First-principles data

amorphous Si3N4 with 4.3×10¹⁴ cm⁻² NH2 and 4.3×10¹⁴ cm⁻² NH, reaction C5H9O2* + H2O → tBuCOOH + OH* at a full inhibitor layer of pivalic acid (bound by tBuCOOH + NH2* → C5H9O2* + NH3; 3.4 per nm²), 1.16 nm² slab cell, gas phase at 10 Pa / transition-state theory on r2SCAN+rVV10 (remark: this method missed its lab check on layers' densities and losses; a higher saddle may lie on the way; its edge-sharing tetrahedra may be unusually reactive; one patch of a glass that a learned potential made; the slab has a lower form) / Arrhenius activation energy of the reaction from the adsorbed state (250 °C) 0.92 eV / log10 of the prefactor of the reaction from the adsorbed state in s⁻¹ (250 °C) 11.3 / log10 of the rate constant of the reaction from the adsorbed state in s⁻¹ (250 °C) 2.4 / log10 of the reverse rate constant in s⁻¹ (250 °C) -2.7 / log10 of the reaction probability per collision (250 °C) -10.4
SiOCH model surface of methylated a-SiO2 (2.8 Si-CH3/nm², 1.4 OH/nm²), reaction [CO2]H* + RuO4 → [CO2]ORuO2(OH)* at a full inhibitor layer of HCOOH (bound by HCOOH + OH* → CHO2* + H2O; 1.4 per nm²), 1.45 nm² slab cell, gas phase at 10 Pa / transition-state theory on optB88-vdW//r2SCAN+rVV10 (remark: not checked against measurements; one patch of a glass that a learned potential made; the slab may have a lower form; with estimated vibrations) / Arrhenius activation energy of the reaction from the adsorbed state (250 °C) 0.76 eV / log10 of the rate constant of the reaction from the adsorbed state in s⁻¹ (250 °C) 4.5 / log10 of the reverse rate constant in s⁻¹ (250 °C) -3.9 / log10 of the reaction probability per collision (250 °C) -6.0
amorphous HfO2 with 6.7 OH per nm², reaction O-H* + HfCp2Me2 → O-Hf(C5H5)2Me* + CH4 (HfCp2Me2 = bis(cyclopentadienyl)dimethylhafnium) at a full inhibitor layer of acetic acid (bound by AcOH + OH* → C2H3O2* + H2O; 6.7 per nm²), less one molecule per cell,, 1.19 nm² cell, gas at 10 Pa / transition-state theory on HSE06-D3(BJ)//r2SCAN+rVV10 (remark: not checked against measurements; a surface atom is drawn up, over an unknown barrier; an unconfirmed saddle; one patch of a glass that a learned potential made; with estimated vibrations) / Arrhenius activation energy of the reaction from the adsorbed state (250 °C) 1.49 eV / log10 of the rate constant of the reaction from the adsorbed state in s⁻¹ (250 °C) -2.8 / log10 of the reverse rate constant in s⁻¹ (250 °C) -11.0 / log10 of the reaction probability per collision (250 °C) -14.3
bare Cu(111), reaction Ru(dmbd)(CO)3 → Ru(CO)3* + dmbd* (Ru(dmbd)(CO)3 = tricarbonyl(2,3-dimethylbutadiene)ruthenium) at a full inhibitor layer of 3-hexyne (bound by hexyne → C6H9* + ½ H2; 2.7 per nm²), less one molecule per cell,, 1.48 nm² cell, gas at 10 Pa / transition-state theory on optB88-vdW//r2SCAN+rVV10 (remark: not checked against measurements; an unconfirmed saddle; the inhibitors move aside, over an unknown barrier; with estimated vibrations) / Arrhenius activation energy of the reaction from the adsorbed state (250 °C) 1.44 eV / log10 of the rate constant of the reaction from the adsorbed state in s⁻¹ (250 °C) -2.8 / log10 of the reverse rate constant in s⁻¹ (250 °C) -2.7 / log10 of the forward rate per site in s⁻¹, ignoring the reverse reaction (250 °C) -8.3
pristine TiN(100), reaction Ru(tmm)(CO)3 → Ru(tmm)(CO)2* + CO* (Ru(tmm)(CO)3 = tricarbonyl(trimethylenemethane)ruthenium) at a full inhibitor layer of benzotriazole (bound by benzotriazole → C6H4N3* + ½ H2; 5.0 per nm²), 1.78 nm² slab cell, gas phase at 10 Pa / transition-state theory on optB88-vdW//r2SCAN+rVV10 (remark: not checked against measurements; a surface atom is drawn up, over an unknown barrier; from a constrained structure, not a true saddle; its electronic state is in doubt; with estimated vibrations) / Arrhenius activation energy of the reaction from the adsorbed state (250 °C) 6.11 eV / log10 of the rate constant of the reaction from the adsorbed state in s⁻¹ (250 °C) -47.6 / log10 of the reaction probability per collision (250 °C) -61.4
pristine W(110), reaction Mo(CO)6 → Mo(CO)5* + CO* at a full inhibitor layer of butylamine (bound by BuNH2 → C4H10N* + ½ H2; 6.1 per nm²), less one molecule per cell,, 1.48 nm² slab cell, gas phase at 10 Pa / transition-state theory on rev-vdW-DF2//r2SCAN+rVV10 (remark: not checked against measurements; from a constrained structure, not a true saddle; the inhibitors move aside, over an unknown barrier; the top may be a constrained point on the way into the layer; with estimated vibrations) / Arrhenius activation energy of the reaction from the adsorbed state (250 °C) 3.08 eV / log10 of the rate constant of the reaction from the adsorbed state in s⁻¹ (250 °C) -19.3 / log10 of the reverse rate constant in s⁻¹ (250 °C) -19.6 / log10 of the reaction probability per collision (250 °C) -33.5
Cu2O(100) model of the Cu native oxide, with 5.6 bridging OH sites per nm², reaction Ru(chd)(CO)3 → Ru(chd)(CO)2* + CO (Ru(chd)(CO)3 = tricarbonyl(1,3-cyclohexadiene)ruthenium), 1.43 nm² slab cell, gas phase at 10 Pa / transition-state theory on optB88-vdW//r2SCAN+rVV10 (remark: r2SCAN+rVV10 missed its lab check on sticking probabilities) / Arrhenius activation energy of the reaction from the adsorbed state (250 °C) 1.15 eV / log10 of the rate constant of the reaction from the adsorbed state in s⁻¹ (250 °C) 1.0 / log10 of the reverse rate constant in s⁻¹ (250 °C) 10.0 / log10 of the reaction probability per collision (250 °C) -10.0
pristine Ru(0001), reaction HfCp(NMe2)3 → C11H22HfN3* + H* (by C-H scission; HfCp(NMe2)3 = (cyclopentadienyl)tris(dimethylamido)hafnium) at a full inhibitor layer of HCOOH (bound by HCOOH → CHO2* + ½ H2; 7.6 per nm²), less one molecule per cell,, 1.57 nm² slab cell, gas phase at 10 Pa / transition-state theory on rev-vdW-DF2//r2SCAN+rVV10 (remark: not checked against measurements; an unconfirmed saddle; the inhibitors move aside, over an unknown barrier; with estimated vibrations) / Arrhenius activation energy of the reaction from the adsorbed state (250 °C) 0.81 eV / log10 of the rate constant of the reaction from the adsorbed state in s⁻¹ (250 °C) 0.6 / log10 of the reaction probability per collision (250 °C) -11.1
amorphous Al2O3 with 7.2×10¹⁴ OH/cm², reaction [C5H7O2]* + Mo(C6H6)2 → [C5H7O2]Mo(C6H6)* + C6H6 at a full inhibitor layer of acetylacetone (enol) (bound by Hacac + OH* → C5H7O2* + H2O; 3.6 per nm²), 1.11 nm² slab cell, gas phase at 10 Pa / transition-state theory on r2SCAN+rVV10 (remark: not checked against measurements; from a constrained structure, not a true saddle; one patch of a glass that a learned potential made; the slab has a lower form; the top may be a constrained point on the way into the layer; the true top may be higher; with estimated vibrations) / Arrhenius activation energy of the reaction from the adsorbed state (250 °C) 1.95 eV / log10 of the prefactor of the reaction from the adsorbed state in s⁻¹ (250 °C) 13.5 / log10 of the rate constant of the reaction from the adsorbed state in s⁻¹ (250 °C) -5.3
wurtzite CoO(0001) with 5.7 bridging OH per nm² (a model of cobalt's native oxide), reaction O-H* + Hf(NMe2)4 → O-Hf(NMe2)3* + HNMe2 (Hf(NMe2)4 = tetrakis(dimethylamido)hafnium) at a full inhibitor layer of acetic acid (bound by AcOH + OH* → C2H3O2* + H2O; 5.7 per nm²), less one molecule per cell,, 1.40 nm² cell, gas at 10 Pa / transition-state theory on optB88-vdW//r2SCAN+rVV10 (remark: not checked against measurements; this method nearly closes the oxide's gap; with estimated vibrations) / Arrhenius activation energy of the reaction from the adsorbed state (250 °C) 1.29 eV / log10 of the rate constant of the reaction from the adsorbed state in s⁻¹ (250 °C) -4.4 / log10 of the reverse rate constant in s⁻¹ (250 °C) 4.7 / log10 of the reaction probability per collision (250 °C) -14.4
amorphous TiO2 with 4.1 OH per nm², reaction O-H* + MoO2Cl2 → O-MoO2Cl* + HCl at a full inhibitor layer of (dimethylamino)trimethylsilane (bound by SiMe3(NMe2) + H* → SiC3H9* + C2H7N; 3.4 per nm²), less one molecule per cell,, 1.46 nm² cell, gas at 10 Pa / transition-state theory on rev-vdW-DF2//r2SCAN+rVV10 (remark: not checked against measurements; one patch of a glass that a learned potential made; with estimated vibrations) / Arrhenius activation energy of the reaction from the adsorbed state (400 °C) 0.68 eV / log10 of the rate constant of the reaction from the adsorbed state in s⁻¹ (400 °C) 8.2 / log10 of the reverse rate constant in s⁻¹ (400 °C) 9.1 / log10 of the reaction probability per collision (400 °C) -5.7
Si(100)-(2×1), with one H on each dimer atom, carrying the product of Si-H* + RuCpEt(CO)2 → Si-RuEt(CO)2* + CpH, reaction RuEt(CO)2* + H2 → RuH(CO)2* + C2H6 (with further changes of bonds), 1.18 nm² cell, gas at 10 Pa / transition-state theory on HSE06-D3(BJ)//r2SCAN+rVV10 (remark: not checked against measurements; a lower path may exist; includes a rearrangement of the surface) / Arrhenius activation energy of the reaction from the adsorbed state (250 °C) 0.70 eV / log10 of the rate constant of the reaction from the adsorbed state in s⁻¹ (250 °C) 6.2